Na3FeO3 (space group No. 14) (at 300 K) was studied in r2SCAN+U, where its median phonon mean free path for heat conduction equals 18 nm, its median speed of heat-carrying phonons equals 3.0 km/s and its median relaxation time of heat-carrying phonons equals 5.0 ps.
In3AsS3 (space group No. 8) (at 300 K) was studied in r2SCAN+rVV10, where its median phonon mean free path for heat conduction equals 29 nm, its median speed of heat-carrying phonons equals 1.7 km/s and its median relaxation time of heat-carrying phonons equals 18 ps.